DFT results

With r²SCAN, we obtain for Y2Ni2Ga in Immm a CIELAB lightness L* of 78, a CIELAB red-green coordinate a* of -1, a CIELAB b* of 1 and a chroma (C*$_{ab}$) of 1.
Calculations on ZrRh$_2$Ir in P4/mmm with r²SCAN yield a CIELAB lightness L* of 77, a CIELAB red-green coordinate a* of 11, a CIELAB b* of -2 and a chroma (C*$_{ab}$) of 12.
With r²SCAN, we obtain for Sc$_2$IrPdAl$_4$ in Amm2 a CIELAB lightness L* of 77, a CIELAB red-green coordinate a* of 1, a CIELAB b* of 7 and a chroma (C*$_{ab}$) of 7.
With r²SCAN, we obtain for Hf2NiAl3 in P63/mmc a CIELAB lightness L* of 77, a CIELAB red-green coordinate a* of -2, a CIELAB b* of 2 and a chroma (C*$_{ab}$) of 3.
Calculations on CaCu$_2$Zn$_4$ in I4/mmm with r²SCAN yield a CIELAB lightness L* of 78, a CIELAB red-green coordinate a* of 0.00, a CIELAB b* of -1 and a chroma (C*$_{ab}$) of 1.
With r²SCAN, we obtain for Sc$_2$ZrRu$_2$ in Cmmm a CIELAB lightness L* of 75, a CIELAB red-green coordinate a* of 5, a CIELAB b* of 4 and a chroma (C*$_{ab}$) of 7.
Calculations on PdPt5P in P4/mmm with r²SCAN yield a CIELAB lightness L* of 81, a CIELAB red-green coordinate a* of -1, a CIELAB b* of 5 and a chroma (C*$_{ab}$) of 5.
Calculations on LaNiPdAs$_2$ in P4/nmm with r²SCAN yield a CIELAB lightness L* of 71, a CIELAB red-green coordinate a* of 2, a CIELAB b* of 0.00 and a chroma (C*$_{ab}$) of 2.
With r²SCAN, we obtain for Ti$_3$B$_3$N in Cmcm a CIELAB lightness L* of 78, a CIELAB red-green coordinate a* of -1, a CIELAB b* of 4 and a chroma (C*$_{ab}$) of 4.
With r²SCAN, we obtain for Ru$_3$ZnAl$_4$ in P4/mmm a CIELAB lightness L* of 76, a CIELAB red-green coordinate a* of -2, a CIELAB b* of 9 and a chroma (C*$_{ab}$) of 9.
With r²SCAN, we obtain for Ba$_2$Au$_3$Zn$_4$Al in P$\bar{4}$m2 a CIELAB lightness L* of 84, a CIELAB red-green coordinate a* of 1, a CIELAB b* of 3 and a chroma (C*$_{ab}$) of 3.
With r²SCAN, we obtain for AgZn$_6$Al$_5$ in C2/m a CIELAB lightness L* of 91, a CIELAB red-green coordinate a* of 2, a CIELAB b* of -1 and a chroma (C*$_{ab}$) of 2.